Computed values

We ran r2SCAN on Ta2CAs [P63/mmc] and found that its nearest-neighbour bond length d(Ta–C) is 2.22 Å and its nearest-neighbour bond length d(Ta–As) is 2.66 Å.

When Mo2CeCsO8 [P-3m1] is calculated with r²SCAN+U shifted to the HSE06 gap, the ordinary-ray index of refraction at a wavelength of 589 nm is 1.74 and the RI at 589 nm (along c) is 1.78.

We ran r2SCAN on AuTi5N4 [R-3m] and found that its plasma frequency is 3.85 eV, its root-mean-square Fermi velocity is 3.10 ×10⁵ m/s, its interconnect figure of merit ρλ is 11.9 ×10⁻¹⁶ Ω m², its smallest principal plasma frequency is 2.73 eV, its maximum plasma energy ħω_p is 4.30 eV and its figure of merit ρλ along the optimal transport axis is 9.58 ×10⁻¹⁶ Ω m².

We ran r2SCAN on InNi9Ge2 [P4/mmm] and found that its C11 is 281 GPa, its C12 is 152 GPa, its C13 is 159 GPa, its C33 is 278 GPa, its C44 is 109 GPa and its C66 is 111 GPa.

We ran r2SCAN on Cu4Pd3Ni [P4/mmm] and found that its electric field gradient (EFG) Vzz at nickel nuclei is -7.32 ×10²¹ V/m², its (Vxx − Vyy)/Vzz at the Ni site is 0.00, its magnitude of CQ(Ni) is 28.7 MHz and its max. NQR freq. (Ni) is 14.3 MHz.

When ZnIrNi6 [P4/mmm] is calculated with r2SCAN, the R at λ = 450 nm is 63 %, the R at λ = 550 nm is 68 %, the R at λ = 633 nm is 69 % and the R at λ = 650 nm is 69 %.

When PaHTeI [R3m] is calculated with r²SCAN+rVV10, the V/N is 26.8 Å³/atom.

When BiIr2Zr2As [Pm] is calculated with r²SCAN shifted to the HSE06 gap, the theoretical absorption onset relative to the band gap is 0.07 eV, the direct-transition absorption onset at α = 10 × 10⁴ cm⁻¹ is 2.08 eV, the direct optical absorption coefficient α at λ = 589 nm is 10 per μm and the ideal solar cell efficiency for a 0.5 μm thick absorber with direct absorption only is 25.6 %.

We ran r2SCAN on SnGa [Cmcm] and found that its Re(ε) at 633 nm is -35 and its imaginary part of the dielectric constant at a wavelength of 633 nm is 27.

We ran r2SCAN on Hf2B3 [Cmcm] and found that its plasma frequency is 4.30 eV, its root-mean-square Fermi velocity is 6.02 ×10⁵ m/s, its interconnect figure of merit ρλ is 16.9 ×10⁻¹⁶ Ω m², its smallest principal plasma frequency is 3.80 eV, its maximum plasma energy ħω_p is 5.11 eV and its figure of merit ρλ along the optimal transport axis is 11.7 ×10⁻¹⁶ Ω m².

When NpCd2TlO6 [R3] is calculated with r²SCAN shifted to the HSE06 gap, the n(0) is 2.36, the ion-clamped dielectric constant is 5.55, the index of refraction at 589 nm is 2.48, the optical anisotropy Δn in the long-wavelength limit is 0.030, the birefringence at 589 nm is 0.178 and the direct-transition absorption onset at α = 1 × 10⁴ cm⁻¹ is 2.00 eV.

When Pt2MnZr [I4/mmm] is calculated with r2SCAN, the zirconium 4d occupation number per atom is 3.1, the centroid of the occupied Zr 4d PDOS (EF = 0) is -3.24 eV, the manganese 3d occupation number per atom is 5.4, the centroid of the occupied Mn 3d PDOS (EF = 0) is -3.55 eV, the platinum 5d occupation number per atom is 9.0 and the centroid of the occupied Pt 5d PDOS (EF = 0) is -4.04 eV.

When PdRb3H5 [P4/mbm] is calculated with r2SCAN, the average volume of rubidium atoms by Bader partitioning is 29.2 Å3, the average volume of palladium atoms by Bader partitioning is 28.1 Å3 and the average volume of hydrogen atoms by Bader partitioning is 12.8 Å3.

When UCoLiS3 [P21/m] is calculated with r2SCAN, the me* is 13.00 m_0.

We ran r2SCAN on Rh5Hf2P [Pbam] and found that its solar absorptance of an opaque sample is 46 %, its visible light transmission (VLT) through a 10 nm film is 18 %, its spectral extent of optical hyperbolicity is 0.00 eV and its average interband ε₂ between 800 and 2500 nm is 35.

When Sr4LaMn5O13 [P2/m] is calculated with r²SCAN+U, the V/N is 12.6 Å³/atom.

When BiSr4AsO [I4mm] is calculated with r²SCAN with spin–orbit coupling, the Eg (r2SCAN+SOC) is 1.06 eV.

We ran r²SCAN+rVV10 on C18H12ClN5 [P-1] and found that its nearest-neighbour bond length d(C–H) is 1.08 Å, its nearest-neighbour bond length d(C–N) is 1.32 Å, its shortest C–C bond length is 1.39 Å and its nearest-neighbour bond length d(C–Cl) is 1.74 Å.

When IrFe3P2 [Pmc21] is calculated with r2SCAN, the bulk modulus B is 222 GPa.

When magnesium formate dihydrate [Pbca] is calculated with r²SCAN+rVV10 shifted to the HSE06 gap, the n(0) is 1.53, the ion-clamped dielectric constant is 2.35, the index of refraction at 589 nm is 1.55, the optical anisotropy Δn in the long-wavelength limit is 0.133, the birefringence at 589 nm is 0.140 and the Abbe number is 66.

When Ni12GdB6 [R-3m] is calculated with r2SCAN, the boron 2p occupation number per atom is 2.7 and the centroid of the occupied B 2p PDOS (EF = 0) is -4.69 eV.

We ran r2SCAN on ZnNiPr [P-62m] and found that its spectral extent of optical hyperbolicity is 0.00 eV and its average interband ε₂ between 800 and 2500 nm is 46.

When ZnPd3Ni [C2/c] is calculated with r2SCAN, the ΔHf is -0.23 eV atom⁻¹.

When CuCo2Ta [P4/mmm] is calculated with r2SCAN, the DOS(EF) (with SOC) is 0.12 per eV per atom and the atomization energy per atom with SOC is 5.18 eV atom⁻¹.